Calculations on Ag6 Ga1 Zn1 (space group P-1) with r2SCAN yield a color coordinate L* of 91, a CIELAB a* of 1, a CIE 1976 b* coordinate of 6 and a colour coordinate C* (CIELAB) of 6.

With r2SCAN, we obtain for Co4 Ni1 (space group I4/m) a magnitude of the Ni quadrupole coupling constant of 0.408 MHz and a highest pure quadrupole resonance frequency of nickel of 0.204 MHz.